Calculated properties

compound, system, method, remark, "segregation energy at the most stable site, relative to a substitutional site in bulk Mo (negative = favorable segregation) [eV]"
Ge segregant at the N-terminated Mo(110)/TiN(111) coincidence interface, "one solute atom per 0.98 nm², matched at 14:13 surface cells, rotated by 0.8°, TiN strained by 0.2% and -2.7%", r²SCAN, "not checked against measurements; an idealized interface, with no sites tried inside the TiN", -0.33